Computed values

Within LDA, C15 TaV2 in Fd-3m, No. 227 is found to have a density of states within about 0.4 eV of the Fermi level of 1.339 states/eV per atom.
In-site Mg (Mg_{In}) in hexagonal HfAuIn in P-6m2, No. 187 (1/12 substitution) was studied in PBEsol, where its density of states within about 0.4 eV of the Fermi level equals 0.512 states/eV per atom.